When Mg₄O₅Ti (I4/mmm) is calculated with r2SCAN, the bulk modulus is 171 GPa. When Ge₃₁OSi₁₆Sn₁₅Tc (P1) is calculated with r2SCAN, the bulk modulus is 66 GPa.